DFT results

Crystal, Space group, System, Functional, Result
ellisite (Tl3AsS3), R3m, at 4 GPa, r²SCAN, calculated band gap 0.82 eV
orthorhombic As2NiV, #31, -, GGA-PBEsol, longest Ni–neighbour distance in the first coordination sphere 2.927 Å
cubic La3Tl, #221, -1.2% biaxial strain in the (001) plane, r²SCAN, mean density of states in a window of roughly ±0.2 eV centred on EF 1.296 states/eV per atom; ⟨vF⟩ 2.919 10⁵ m/s; E_strain 1.174 meV/atom; ⟨σ∥⟩ (tension positive) -0.647 GPa
orthorhombic InN4Sc2Y, #25, -, GGA-PBE, mean atomic volume 14.9 Å³ per atom
trigonal MoSSe3W, #156, -, HSE06+D3(BJ)-ATM, calculated smallest valence-to-conduction band gap at the same k-point 1.468 eV
Hf3NbN4, P4/mmm, -, MACE-MPA-0 (machine-learned potential), mean atomic volume 11.5 Å³ per atom
ScInGaN3, P3m1, -1.6% biaxial strain in the (10-10) plane, GGA-PBE, E_strain 6.589 meV/atom; ⟨σ∥⟩ (tension positive) -5.903 GPa
orthorhombic NbO8TiW2, #47, +1% uniaxial strain along [010], r²SCAN, mean density of states in a window of roughly ±0.4 eV centred on EF 0.465 states/eV per atom; E_strain 1.552 meV/atom; longitudinal stress in uniaxial tension (+) or compression (−) 4.867 GPa